DFT results

At the HLE17 level, Sr₂CaSnTe₄ in P2/m (remark: doubtful) shows a mean electron mass of 0.32 electron masses. According to r2SCAN, Fr₃LuF₆ in I4/m has a mean electron mass of 0.40 electron masses.